At the HISS level, the (110) surface of H1 N1 Sr1 (I4mm, No. 107) (7.9 Å film) (remark: doubtful: the cell's symmetry or starting geometry may have kept it from a lower structure) shows a theoretical electronic band gap of 2.06 eV.